Calculated properties

A (010) slab of monoclinic CrIrNi (space group P2₁/m) (t_film = 6.2 Å) was studied in TM (remark: doubtful: it includes the strain energy of another functional's geometry), where its specific surface energy equals 3.04 J/m2.

A (100) slab of tetragonal LaZr₂Ir₂ (space group I4/mmm) (t_film = 6.8 Å) was studied in PET-OMAD-S (machine-learned potential), where its specific surface energy equals 1.57 J/m2.

A (100) slab of monoclinic TlNbOF₄ (space group C2) (t_film = 9.3 Å) was studied in SevenNet-0 (machine-learned potential), where its specific surface energy equals 0.12 J/m2.

Within r2SCAN meta-GGA, a (001) slab of monoclinic Y₂Ta₂C₃ (space group C2/m) (t_film = 16.3 Å) is found to have a specific surface energy of 1.90 J/m2.

Within DFT (PBEsol), the (110) surface of Y4IrAg3 (space group P4/mmm) (12.4 Å film) is found to have a specific surface energy of 1.10 J/m2.

Within r2SCAN meta-GGA, a (100) slab of tetragonal HfNiGe₂ (space group P4/nmm) (t_film = 9.5 Å) is found to have a specific surface energy of 1.73 J/m2.

A (100) slab of tetragonal actinium oxychloride (space group P4/nmm) (t_film = 6.3 Å) was studied in optPBE-vdW (remark: doubtful: it includes the strain energy of another functional's geometry), where its specific surface energy equals 0.89 J/m2.

The (11-20) surface of Sr2MgZn (space group R3m) (4.7 Å film) was studied in WC (remark: doubtful: it includes the strain energy of another functional's geometry), where its specific surface energy equals 0.64 J/m2.

A (100) slab of tetragonal MgCu₂GeSe₄ (space group I4̄2m) (t_film = 5.7 Å) was studied in PBEsol+D3 (remark: doubtful: it includes the strain energy of another functional's geometry), where its specific surface energy equals 0.72 J/m2.

A (112̄0) slab of rhombohedral HfZrCS (space group R3m) (t_film = 5.0 Å) was studied in r2SCAN meta-GGA, where its specific surface energy equals 2.37 J/m2.

Within SevenNet-l3i5 (machine-learned potential), a (100) slab of tetragonal CaCo₂BP (space group I4mm) (t_film = 7.2 Å) is found to have a specific surface energy of 1.54 J/m2.

A (100) slab of tetragonal Na₄OI₂ (space group I4/mmm) (t_film = 11.6 Å) was studied in optB86b-vdW (remark: doubtful: it includes the strain energy of another functional's geometry), where its specific surface energy equals 0.37 J/m2.

Within optB88-vdW, a (001) slab of tetragonal Nb₂Ru (space group I4/mmm) (t_film = 4.8 Å) (remark: doubtful: it includes the strain energy of another functional's geometry) is found to have a specific surface energy of 3.08 J/m2.

The (110) surface of Fe2CoPtB2 (space group Fmm2) (3.7 Å film) was studied in PET-OMat-S (machine-learned potential), where its specific surface energy equals 1.93 J/m2.

Within HSE06 hybrid DFT, a (110) slab of tetragonal Ti₃WNi₂ (space group P4/mmm) (t_film = 8.7 Å) (remark: doubtful: it includes the strain energy of another functional's geometry) is found to have a specific surface energy of 2.26 J/m2.

Within HSE12, a (112̄0) slab of rhombohedral SrCa₂Zn₂Ga₂ (space group R3̄m) (t_film = 6.7 Å) (remark: doubtful: it includes the strain energy of another functional's geometry) is found to have a specific surface energy of 0.87 J/m2.

Within WC, the (110) surface of WFePt2 (space group P4/mmm) (7.7 Å film) (remark: doubtful: it includes the strain energy of another functional's geometry) is found to have a specific surface energy of 2.79 J/m2.

A (112̄0) slab of hexagonal V₄GaGeC₂ (space group P6̄m2) (t_film = 7.3 Å) was studied in DFT-LDA (remark: doubtful: it includes the strain energy of another functional's geometry), where its specific surface energy equals 3.03 J/m2.

Within DFT (PBEsol), a (010) slab of monoclinic ordered Cd₀.₄Zn₀.₆Se₀.₄Te₀.₆ (space group Cm) (t_film = 6.4 Å) is found to have a specific surface energy of 0.35 J/m2.

A (010) slab of monoclinic LuBiO₄ (space group P2/c) (t_film = 10.8 Å) was studied in r2SCAN+SOC (remark: doubtful: it includes the strain energy of another functional's geometry), where its specific surface energy equals 1.26 J/m2.

Within SG4, a (100) slab of tetragonal Sc₂Zn₂Al (space group P4/mbm) (t_film = 6.7 Å) (remark: doubtful: it includes the strain energy of another functional's geometry) is found to have a specific surface energy of 1.59 J/m2.

A (010) slab of cotunnite-type manganese(II) fluoride (space group Pnma) (t_film = 10.5 Å) was studied in HSE06 hybrid DFT (remark: not the ground state; doubtful: the cells may differ in a second way, such as a distortion that only some of them made, so their differences needn't come from the stated change), where its specific surface energy equals 0.17 J/m2.

Within DFT-LDA, a (112̄0) slab of trigonal ordered Mg₀.₂₅Zn₀.₇₅Te (space group P3m1) (t_film = 4.3 Å) (remark: doubtful: it includes the strain energy of another functional's geometry) is found to have a specific surface energy of 0.37 J/m2.

A (110) slab of tetragonal Ti₂Rh (space group I4/mmm) (t_film = 6.4 Å) was studied in HISS (remark: doubtful: it includes the strain energy of another functional's geometry), where its specific surface energy equals 2.49 J/m2.

Within DFT-LDA, the (100) surface of YScAs (space group P4/nmm) (8.1 Å film) (remark: doubtful: it includes the strain energy of another functional's geometry) is found to have a specific surface energy of 1.45 J/m2.

Within DFT (PBEsol), the (100) surface of BaCaPb (space group P4/nmm) (10.5 Å film) is found to have a specific surface energy of 0.60 J/m2.

A (111) slab of cubic Ra₂Sn (space group Fm3̄m) (t_film = 4.9 Å) was studied in HSE06 hybrid DFT, where its specific surface energy equals 0.27 J/m2.

A (110) slab of cubic IrNiCuAl (space group F4̄3m) (t_film = 6.2 Å) was studied in HSE06 hybrid DFT (remark: doubtful: it includes the strain energy of another functional's geometry), where its specific surface energy equals 2.10 J/m2.

A (001) slab of orthorhombic MnPt₃Cu (space group Cmcm) (t_film = 7.7 Å) was studied in HSE12s (remark: not the ground state; doubtful: it includes the strain energy of another functional's geometry), where its specific surface energy equals 1.78 J/m2.

Within DFT (PBEsol), a (101̄0) slab of trigonal Rh₂Pd₇ (space group P3̄1m) (t_film = 16.3 Å) is found to have a specific surface energy of 2.23 J/m2.

A (110) slab of cubic RhNiZn₂ (space group Fm3̄m) (t_film = 8.2 Å) was studied in DFT-LDA (remark: doubtful: it includes the strain energy of another functional's geometry), where its specific surface energy equals 2.04 J/m2.

The (100) surface of ThCr2Si2-type SrCo2Si2 (space group I4/mmm) (7.8 Å film) was studied in MACE-MPA-0 (machine-learned potential), where its specific surface energy equals 1.33 J/m2.